Simulation summary

## Ca5MnSe6 in C2/m
r2SCAN0 results
computed maximum bandgap in the neighbourhood of the Fermi energy: 3.854 eV
computed occupied-unoccupied gap: 3.854 eV
maximum site-projected spin moment: 4.742 μ_B

## Al2Ge2O7(010) in P21/c, 4.8 Å film
HSE results
E_vac − E_VBM: 8.79 eV